clean Cu(111), reaction C3H7Cl2Si* + H2 → C3H8Cl2Si + H* at a full inhibitor layer of trichloro(propyl)silane (bound by Si(nPr)Cl3 → SiC3H7Cl2* + Cl*; 2.0 per nm²), in-plane cell area 1.48 nm², pressure of the gas 10 Pa | transition-state theory on r²SCAN+rVV10 (remark: this method missed its lab check on layers' densities and losses) | log₁₀ of the net reaction rate per surface site (s⁻¹) at 150 °C, side reactions ignored -4.2 | log₁₀ of the net reaction rate per surface site (s⁻¹) at 250 °C, side reactions ignored -2.3 | log₁₀ of the net reaction rate per surface site (s⁻¹) at 350 °C, side reactions ignored -1.2 | log₁₀ of the net reaction rate per surface site (s⁻¹) at 450 °C, side reactions ignored -0.5
β-silicon nitride (space group P63/m, No. 176), Au_i, charge -2, spin 1/2, about Cs symmetry, nucleus: N with 3 Si at 1.69 to 1.82 Å, 1.82 Å from the atom with the most spin, mean of 2 alike | DD-PBE0 on HSE06 geometries (remark: this charge is never the stable one) | ¹⁴N Fermi contact hyperfine constant 25.9 MHz | axial part b of the ¹⁴N hyperfine interaction (A∥ = a_iso + 2b) 1.79 MHz | e²Qq/h (¹⁴N) -2.15 MHz | local spin population from Voronoi analysis 0.048 electrons